Calculations on CoNi2OsRh2Pt3 (I4mm) with DFT-r2SCAN yield a mean atomic volume of 13.4 A^3/atom.